Simulation summary

Calculations on a Ga atom (with a share of the trapped electrons; neighbours O at 1.89, 2.05 and 2.08 Å; H at 2.08 Å; nearest metal Ga at 2.77 Å; 1.44 Å from the defect) at an O vacancy holding one H (charge -1; as H on metal; the missing O was bonded to 4 Ga; nearest metals Ga at 1.4 Å, Ga at 1.8 Å, Ga at 2.3 Å, Ga at 2.5 Å and Ga at 3.3 Å) in a-InGaO (In:Ga = 1:5) with LAK ΔSCF on r2SCAN geometries (remark: not checked against measurements; a learned potential made the glass; it may ionize in a larger cell; metals trap two of the electrons, and in HSE06 such forms are almost never as stable as charge +1; without the cell's charged background, about 0.2 eV higher per unit of positive charge) yield a core-level Ga 2p binding-energy shift (relative to its element's mean in the defect-free film) of -0.77 eV.

With optB88-vdW on rev-vdW-DF2 geometries, we obtain for an ordered monolayer of C6H6O (R-OH → RO* + H*, R = phenyl, H* on a surface anion) on bare wurtzite ZnO(10-10) (3.98 molecules per nm², 2 per cell) (remark: not checked against measurements) a reaction energy per molecule (from the uncoated surface and the gas, negative if favourable) of -2.01 eV.

With PBEsol ΔSCF on HSE06 geometries, we obtain for a Hf atom (bonded to 6 O at 2.04 to 2.21 Å; 4.6 Å from the defect's centre; 0.1 Å into the amorphous InGa3Zn2O8 from the interface) at an O vacancy with added N (charge +5; 0.3 Å into the amorphous InGa3Zn2O8 from the interface) in a stack of amorphous HfO$_2$ film on amorphous InGa$_3$Zn$_2$O$_8$ (remark: atoms' shifts narrowly missed their lab check; one small model of the interface; includes a wider rearrangement of the stack; atoms move off their sites; the frozen core made Hf's shifts 21% too large in test molecules) a core-level Hf 4f binding-energy shift (relative to the same atom without the defect) of 1.01 eV, an initial-state part of the Hf 4f shift (relative to the same atom without the defect) of 1.06 eV and a final-state (screening) part of the Hf 4f shift (relative to the same atom without the defect) of -0.05 eV.

With r2SCAN, we obtain for an O$_{S}$-O$_{S}$ pair in 2H-molybdenum disulphide (2H polytype, at the measured lattice, charge 0, D3h symmetry, local vibrational mode: the 3rd highest of 4, shared by the defect's O and O, 2-fold degenerate) (remark: may lie within the host's longitudinal optical band) a harmonic wavenumber of 491 cm-1.

Calculations on O on C's site next to a vacancy of C in 4H-SiC in P63mc (on the hexagonal site of C and the quasi-cubic site of C, net spin 1 μB at charge +3 and 0 μB at charge +2) with r2SCAN + one-dimensional multiphonon theory with HSE06 coupling (remark: one charge is never the lowest (negative U); the pair isn't bound at some charges; one charge would lose its carrier to a band; the repulsion is overstated; such values missed their lab check badly, and real capture can be far faster) yield a direct multiphonon capture cross-section at 300 K (hole capture at charge +2) of 7.1e-23 cm².

Calculations on one triplet O2 molecule in glassy TiO$_2$ (at one cell's bottleneck, centred 1.35 Å from the nearest atom of the undisturbed glass, closest contact O to Ti 2.16 Å, at the transition state) with r2SCAN+rVV10 (remark: a learned potential made the glass; bonds of the glass change; the search can miss sites where the gas takes an electron or reacts; what the saddle joins is unconfirmed; the gas is partly an ion, which semilocal DFT favours; some of the gas's spin passes to the glass; the barrier is only a lower bound for its path; a lower path may be missing; the top is approximate, as no saddle converged) yield a harmonic wavenumber of the guest with the glass held still (highest mode) of 1110 cm-1, a harmonic wavenumber of the guest with the glass held still (2nd highest mode) of 350 cm-1, a harmonic wavenumber of the guest with the glass held still (3rd highest mode) of 320 cm-1, a harmonic wavenumber of the guest with the glass held still (4th highest mode) of 310 cm-1 and a harmonic wavenumber of the guest with the glass held still (5th highest mode) of 260 cm-1.

With PBEsol, we obtain for the band of the antisymmetric N-C stretch of CH3 bonded to N (mixed with the rock of CH3 bonded to N; the lower in wavenumber of 2 such; one mode per cell) at the reacting site after the step SiMe3* → SiMe2* + Me* (earlier: SiMe3(NMe2) dissociates at its bond to NMe2) on pristine Ir(111) (1.0 nm² cell) (remark: such values missed their lab check in r2SCAN+rVV10; the product may have lower forms) a harmonic wavenumber of 987 cm-1.

With HSE06-D3(BJ)//r2SCAN+rVV10, we obtain for the reaction GeH3SiH3(g) + H* → SiH3* + GeH4(g) (exchange with a surface group; the molecule's Si atom gives one of its own H atoms to the leaving group, and takes the surface's) at a surface Si atom on H-passivated Si(001)-2×1 (2.36 nm² cell) (remark: its k-points omit Γ, so the gap may be too wide) a lowest unoccupied level of the slab (after the step, with any gaseous product gone, relative to vacuum) of -3.22 eV.

With r2SCAN+rVV10, we obtain for the reaction O(surface) + 2 HF(g) → 2 F(surface) + H2O(g) on bare hexagonal La$_2$O$_3$(0001) after exchange of 3.3 O/nm², each for 2 F (1.20 nm² cell) (remark: not checked against measurements; a rebuilt layer, which a real surface needn't reach) a mean reaction energy (from zero up to this coverage) of -3.17 eV and a mean reaction energy (from 1.7 per nm² up to this coverage) of -3.67 eV.

Calculations on the etch step (*O)2SiF(OH) + HF(g) + NH3(g) → (*O)2SiF2 + H2O(g) + NH3(g) (HF replacing OH, with NH3 as the proton's relay) on a-SiO$_2$, surface OH number density = 4.1 per nm² (at a site where one Si atom starts bonded to F at 1.59, O at 1.59, O at 1.61, O at 1.63 Å, 1.45 nm² cell) with HSE06-D3(BJ)//r2SCAN+rVV10 (remark: not checked against measurements; a proton is already shared or passed in the adsorbed state; one patch of a glass that a learned potential made; one site of one small amorphous model; the reference surface relaxed to a lower form; the surface is metastable, as it has a lower form) yield a co-adsorption energy of both molecules before reaction (negative if bound) of -1.48 eV.

With LAK on r2SCAN geometries, we obtain for a Zn atom (bonded to 4 O; 2.71 Å from the defect) at an O vacancy with one H 2.2 Å away (charge -1; as H on metal; the missing O was bonded to 1 Ga and 2 Zn; the metals nearest to the vacant site are Zn at 1.6 Å, Ga at 1.7 Å, Zn at 1.7 Å, Zn at 2.7 Å and Zn at 3.3 Å) in non-crystalline InGaZnO$_4$ (remark: such values missed their lab check; a learned potential made the glass; it may ionize in a larger cell; metals trap two of the electrons, and in HSE06 such forms are almost never as stable as charge +1) a quadrupole coupling C_Q of ⁶⁷Zn of 13.0 MHz.

Calculations on one O atom captured by the Ti monovacancy in Ti$_2$CN in I4$_1$/amd, No. 141 (O next to 5 Ti, host C displaced off the lattice sites, including the vacancy's formation, O taken from O2 gas, removed Ti referred to the pure element) with RPBE on rescaled r2SCAN geometries (remark: not checked against measurements) yield a solution energy (without zero-point energy) of 2.09 eV and a solution energy (with zero-point energy from r2SCAN) of 2.12 eV.

Calculations on a La$_{Al}$-V$_{O}$ pair in corundum (aluminum oxide) (charge -1, spin 1/2, about C1 symmetry, nucleus: La with 9 O at 2.21 to 3.03 Å, part of the defect and with the most spin) with PBEsol on HSE06 geometries yield a net spin on the atom (in its Voronoi cell) of 0.341 electrons.

Calculations on the reaction Si-O + HBr → Si-Br + H-O of one molecule with one Si-O bond in FSG dielectric (SiOF) with [F] = 7 at.% (Si$_{36}$F$_8$O$_{68}$) (at one 1.62 Å bond picked as typical, with the attacked Si bonded to 4 O, and the leaving O to 2 Si at an angle of 150° to the bond) with r2SCAN+rVV10 (remark: the glass is a bond-switching model) yield a calculated gap of the cell at Γ (before the molecule comes) of 6.45 eV, a calculated gap of the cell at Γ (with the molecule beside it, before it reacts) of 5.55 eV, a calculated gap of the cell at Γ (at the transition state) of 5.02 eV and a calculated gap of the cell at Γ (in the product) of 5.50 eV.

Calculations on a slab model of the monoclinic Hf$_{0.5}$Zr$_{0.5}$O$_2$ (001) surface (P21/c, free-standing, 6 cation layers) (Hf and Zr in alternate planes, 2×1 cell, bare, doped with 1 Ge for Hf per 53 Å² cell, dopants in the outermost cation layer at the face with the lower vacuum level before doping) with one-shot HSE06 on r2SCAN+rVV10 orbitals and geometries (remark: the same calculation in r2SCAN+rVV10 missed its lab check; includes a lasting rearrangement of the host) yield a segregation energy from the film's middle (negative if favorable) of -1.226 eV per Ge.

Calculations on a Ca$_{Hf}$-Ta$_{Hf}$ pair in monoclinic hafnia (charge -1) with r2SCAN yield a Bader charge of O (one atom 1.3 Å from the defect's centre) of -1.24 e, a Bader charge of O (one atom 1.4 Å from the defect's centre) of -1.22 e, a Bader charge of O (one atom 2.4 Å from the defect's centre) of -1.26 e, a Bader charge of O (one atom 2.6 Å from the defect's centre) of -1.28 e, a Bader charge of O (one atom 2.7 Å from the defect's centre) of -1.35 e and a Bader charge of O (one atom 2.8 Å from the defect's centre) of -1.33 e.

With PBEsol, we obtain for Mo_6 on clean α-MoO$_3$(010) (unreacted with the surface) (remark: the same calculation in r2SCAN+rVV10 missed its lab check; an atom lies within the surface; a larger cell may hold a lower, longer shape) an energy of the heaped or upright form less the flat-lying form of -0.58 eV.

With r2SCAN ΔSCF on HSE06 geometries, we obtain for a Hf atom (bonded to 7 O at 2.05 to 2.63 Å; 3.5 Å from the defect's centre; 2.4 Å into the amorphous HfO2 from the interface) at an O vacancy (charge +2; 0.4 Å into the amorphous HfO2 from the interface) in a stack of amorphous HfO$_2$ film on amorphous In$_3$GaZn$_2$O$_8$ (remark: atoms' shifts narrowly missed their lab check; one small model of the interface; includes a wider rearrangement of the stack; atoms move off their sites; the frozen core made Hf's shifts 21% too large in test molecules) a core-level Hf 4f binding-energy shift (relative to the mean line inside the amorphous HfO2 without the defect) of 0.70 eV.

Calculations on F-43m 3C-SiC with 1.56% Zn occupancy of the C site (7.6×10²⁰ cm⁻³) (periodic array of neutral dopants, at the undoped r2SCAN lattice, no spin-orbit coupling) with TASK on r2SCAN geometries (remark: not checked against measurements) yield a share of the conduction band edge on Zn of 1.9 % and a spin splitting of the conduction band edge (minority minus majority) of 0.023 eV.

Calculations on an H atom (of a hydroxyl; nearest O at 1.005 and 1.61 Å; its O has Ga at 1.88 Å (which has 4 O), In at 2.11 Å (4 O)) at interstitial H (charge +1; as a hydroxyl; nearest metals Ga at 2.4 Å, Ga at 2.5 Å, In at 2.6 Å, Ga at 2.7 Å and In at 3.0 Å) in a-InGaZnO (In:Ga:Zn = 1:2:1) with r2SCAN (remark: such values missed their lab check, which had only other elements; a learned potential made the glass) yield a quadrupole coupling C_Q of ²H of 0.177 MHz and a field-gradient asymmetry η of 0.09.

With r2SCAN+rVV10, we obtain for sphalerite-type GaN with Zn and Ge occupying 25% and 25% of the cation sublattice, respectively (stress-free, one quasi-random Ga24Zn12Ge12N48 cell) (remark: not checked against measurements) an energy relative to the wurtzite phase of 1.2 meV per formula unit.

Calculations on a C$_{N}$-V$_{Al}$ pair in aluminum nitride (AlN) (net spin 0 μB at charge 0 and 1 μB at charge -1, in a metastable form at charge -1) with HSE06 (remark: it has rearranged away from the named sites; one charge is never the lowest (negative U); the same atoms are lower as another defect; such barriers missed their lab check, and real ones can be far lower) yield a classical capture barrier from the configuration-coordinate curves (electron capture at charge 0) of 0.13 eV and a Marcus capture barrier (electron capture at charge 0) of 0.10 eV.

With ωB97M-V/C-PCM//B3LYP-D4, we obtain for aqueous-phase scission of the germanium–silicon bond in GeH$_2$(SiH$_3$)-SiH$_3$ (a molecular model for SiGe) by HF (no further explicit waters, etchant at 1 mol/L, direct path with no adduct) (remark: this method missed its lab check; the change with temperature is unreliable; ωB97M-V's barriers for Ge and SiGe are far above those from measured etch rates) a log10 of the Eyring rate per bond in s⁻¹ (80 °C, 1 mol/L of etchant) of -18.4.

Calculations on F on O's site in amorphous In-Ga-Zn oxide (In:Ga:Zn = 10:1:1) (mean over sites) with r2SCAN (remark: a learned potential made the glass; not checked against measurements; a lower hop is often missed; one hop doesn't show how mobile it is; the sites that gave a value needn't be typical) yield a lowest single-hop barrier (charge +1, F moves to another place) of 1.67 eV.